Computed values

According to DFT-PBEsol, MnCoNi2 (space group Pmmm, No. 47) (uniaxially strained by -3.6% along [100]) has a longest distance from Co to its first shell of neighbours of 2.463 Å and a mean transverse strain of 0.847 %.
According to DFT-PBEsol, Fe5Co2Ni3 (space group P2/m, No. 10) (uniaxially strained by +2% along [010]) has a longest distance from Co to its first shell of neighbours of 2.531 Å and a mean transverse strain of -0.603 %.
According to DFT-PBE, TaRuIrCo (space group Pmmm, No. 47) (uniaxially strained by +2.4% along [010]) has a longest distance from Co to its first shell of neighbours of 2.746 Å and a mean transverse strain of -0.723 %.
At the DFT-PBE level, Mn3CoNi4 (space group Cmmm, No. 65) (under biaxial strain of +0.8% in the (001) plane) shows a longest distance from Co to its first shell of neighbours of 2.669 Å and a strain normal to the (001) plane of -0.631 %.
At the DFT-PBE level, MnFe2CoNi8 (space group Pmm2, No. 25) (uniaxially strained by +1.2% along [010]) shows a longest distance from Co to its first shell of neighbours of 2.564 Å and a mean transverse strain of -0.402 %.
At the DFT (r2SCAN) level, CoNiCuAl3 (space group Cmcm, No. 63) shows a longest distance from Co to its first shell of neighbours of 2.943 Å.
According to DFT-PBE, Co3Ir (space group Pmm2, No. 25) (under biaxial strain of +1% in the (001) plane) has a longest distance from Co to its first shell of neighbours of 2.636 Å and a strain normal to the (001) plane of -0.722 %.
At the DFT-PBEsol level, Co3Pt2Ni3 (space group Pm, No. 6) (uniaxially strained by +3% along [010]) shows a longest distance from Co to its first shell of neighbours of 2.658 Å and a mean transverse strain of -0.870 %.